Calculations on rhombohedral Sr6CaHf(BO3)6 (R-3) with r²SCAN yield an effective mass of electrons of 1.10 m_0.
Calculations on monoclinic CrS2IO8 (C2/m) with r2SCAN+U yield an effective mass of electrons of 1.10 m_0.
Calculations on monoclinic InAl2P3 (Cc) with r²SCAN yield an effective mass of electrons of 0.36 m_0.
Calculations on cubic strontium yttrium niobate (Pn-3) with r²SCAN yield an effective mass of electrons of 0.91 m_0.
With r²SCAN, we obtain for tetragonal FrZn4P3 (P4/mmm) an effective mass of electrons of 0.25 m_0.
With r2SCAN+rVV10, we obtain for C6H9NO3 (Pca21) an effective mass of electrons of 7.20 m_0.
Calculations on monoclinic CaLaAgTe3 (P2_1/m) with r2SCAN+rVV10 yield an effective mass of electrons of 0.43 m_0.
Calculations on monoclinic ErHP4O12 (P2_1/c) with r²SCAN yield an effective mass of electrons of 0.55 m_0.
With r²SCAN, we obtain for CuCoPtS4 (Imma) an effective mass of electrons of 0.59 m_0.
With r2SCAN+rVV10, we obtain for monoclinic CsHgGeSe3 (C2/m) an effective mass of electrons of 0.48 m_0.
Calculations on K2LiCuH4 (Fddd) with r²SCAN yield an effective mass of electrons of 0.49 m_0.
With r²SCAN, we obtain for tetragonal calcium titanium trioxide an effective mass of electrons of 0.86 m_0.
With r²SCAN, we obtain for monoclinic Sr2BiRhO6 (C2/m) an effective mass of electrons of 1.40 m_0.
With r2SCAN+rVV10, we obtain for monoclinic KCdAuS2 (P2/c) an effective mass of electrons of 0.45 m_0.
Calculations on rhombohedral Rb3(B12H12)Cl (R-3m) with r²SCAN yield an effective mass of electrons of 0.46 m_0.
Calculations on CdI2-type cobaltous bromide with r2SCAN+U+rVV10 yield an effective mass of electrons of 13.00 m_0.
With r²SCAN, we obtain for CaGa2O4 (Ama2) an effective mass of electrons of 0.39 m_0.
Calculations on monoclinic C14H13NO4S (P2_1) with r2SCAN+rVV10 yield an effective mass of electrons of 3.30 m_0.
With r2SCAN+rVV10, we obtain for monoclinic Na2PuTe3 (C2/m) an effective mass of electrons of 10.00 m_0.
Calculations on monoclinic C8H5NiS5 (P2_1) with r2SCAN+rVV10 yield an effective mass of electrons of 12.00 m_0.
With r2SCAN+rVV10, we obtain for monoclinic RbAtBr4 (C2/c) an effective mass of electrons of 2.10 m_0.
Calculations on triclinic Sr22Nb10O47 (P1) with r²SCAN yield an effective mass of electrons of 8.50 m_0.
With r2SCAN+rVV10, we obtain for C22H30N4O12Zn3 (P-1) an effective mass of electrons of 48.00 m_0.
Calculations on tetragonal LaBi2O4Cl (P4/mmm) with r²SCAN yield an effective mass of electrons of 0.31 m_0.
Calculations on Fr3MnBr5 (I4/mcm) with r2SCAN+U+rVV10 yield an effective mass of electrons of 0.33 m_0.
Calculations on rhombohedral B3N3Cl6 (R3) with r2SCAN+rVV10 yield an effective mass of electrons of 0.93 m_0.
Calculations on rhombohedral LuIn(BO3)2 (R-3) with r²SCAN yield an effective mass of electrons of 0.57 m_0.
Calculations on tetragonal RbNa2TaO4 (I-42m) with r²SCAN yield an effective mass of electrons of 0.57 m_0.
Calculations on monoclinic Ca6AsP2N (P2_1/c) with r²SCAN yield an effective mass of electrons of 0.49 m_0.
Calculations on SrLaAgSe3 (Cmcm) with r2SCAN+rVV10 yield an effective mass of electrons of 0.92 m_0.
With r²SCAN, we obtain for tetragonal CsSbClF3 (I-42m) an effective mass of electrons of 1.40 m_0.
Calculations on Na3Mn2Se4 (C2/c) with r2SCAN+rVV10 yield an effective mass of electrons of 4.40 m_0.